We ran HSE06 on tetragonal MoRu2W in P4/mmm and found that its N(E) within ~0.2 eV of EF is 0.770 states/eV per atom and its mean Fermi velocity ⟨vF⟩ is 7.385 10⁵ m/s.
When tetragonal Ba2BiN4V in P4mm is calculated with r²SCAN (remark: doubtful), the E_form is -0.6 eV per atom.
We ran HSE06 on rhombohedral CdHg4S3Se2 in R3m and found that its theoretical energy band gap is 0.0 eV.
When Ir8Ni in I4/mmm (-1% biaxial strain in the (110) plane) is calculated with SevenNet-l3i5 (machine-learned potential), the strain energy is 3.049 meV/atom and the avg. in-plane stress (+ = tension) is -3.461 GPa.
When monoclinic AsBiP4Y6 in C2/m is calculated with HSE06, the theoretical energy band gap is 0.0 eV.
When GaAlNBi in Pmn21 is calculated with r2SCAN+D3(BJ), the mean atomic volume is 20 Å3/atom.
We ran PBEsol+DMFT on tetragonal BaCoRhSn2 in P4/nmm (on the lattice of BaRhIrSn2) and found that its highest long-lived on-site d-electron moment in the paramagnetic (PM) phase is 0.591 Bohr magnetons, its largest instantaneous d-shell magnetic moment is 1.493 Bohr magnetons and its quasiparticle mass renormalization is 1.503.
When trigonal CrMnO6Ti in P312 is calculated with PBEsol+DMFT (remark: not the ground state), the highest long-lived on-site d-electron moment in the paramagnetic (PM) phase is 2.858 Bohr magnetons and the largest instantaneous d-shell magnetic moment is 3.076 Bohr magnetons.
We ran PBEsol on monoclinic MnPd4Pt in C2/m and found that its N(E) within ~0.4 eV of EF is 1.089 states/eV per atom and its largest single-site spin moment (m_max) is 3.902 Bohr magnetons.
When trigonal disodium hexafluorotitanate (Na2TiF6) in P-31m is calculated with rMS-RPBEl, the E_form is -3.1 eV per atom.
When rhombohedral CGaHf2 in R3m is calculated with PET-OMAD-S (machine-learned potential), the E_form is -0.8 eV per atom.
We ran rev-vdW-DF2 on Ga4Se3S in Cm and found that its mean atomic volume is 24 Å3/atom.